First-principles data

| Formula | Symmetry | Functional | Strain at the best match to 4H-SiC(0001) that keeps its symmetry [%] | Smallest cell that fits 4H-SiC(0001) within 2% [Å²] | Strain at the best simple match to 4H-SiC(0001) that keeps its symmetry [%] | Strain at the best simple match to 4H-SiC(0001) [%] |
|---|---|---|---|---|---|---|
| quartz (silicon dioxide) | P3221, no. 154 | r2SCAN meta-GGA | 8.3 | 131 | 8.3 | 8.3 |
| CsRb2YNb2O8 | P-3m1, no. 164 | r2SCAN meta-GGA | 1.1 | 33 | 1.1 | 1.1 |
| CsK2YNb2O8 | P3m1 | r2SCAN meta-GGA | 0.8 | 33 | 0.8 | 0.8 |